DFT results

Formula & Symmetry & Case & Theory & Remark & Highest phonon wavenumber at q = 0 (without LO–TO splitting) [1/cm] \\
\hline
infinite-layer LaNiO2 & - & (001) biaxial strain, ε = -0.8% & HSE06 & doubtful; without LO-TO splitting & 579 \\
monoclinic InMoO4F & No. 12 & 6 GPa & PBEsol & without LO-TO splitting & 991 \\
Hg2Zn6S5Se3 & P3m1 & - & PBEsol & without LO-TO splitting & 330 \\
trigonal In2GaN2As & No. 156 & [1-100]–[11-20] shear strain: +1.5% & PBEsol & without LO-TO splitting & 582 \\
tetragonal Li3TaO4 & No. 121 & in the Li3VO4 lattice & HSE06 & without LO-TO splitting & 871 \\
monoclinic Ga3TeSe2 & No. 8 & (001) biaxial strain, ε = -1% & rVV10 & without LO-TO splitting & 280 \\
cubic ordered In0.875Al0.125P & No. 216 & - & r2SCAN & without LO-TO splitting & 376 \\
orthorhombic MgFeO4 & No. 30 & - & r2SCAN & without LO-TO splitting & 746 \\
chalcopyrite CuBSe2 & No. 122 & (001) biaxial strain, ε = +0.5% & PBEsol & without LO-TO splitting & 581 \\
tetragonal ordered In0.2Al0.8Sb & No. 82 & in the GaAl4Sb5 lattice & r2SCAN & without LO-TO splitting & 325 \\
monoclinic Ag2P2O7 & No. 12 & - & HISS & without LO-TO splitting & 1195 \\
monoclinic RbKI2O6 & No. 6 & - & r2SCAN & without LO-TO splitting & 800 \\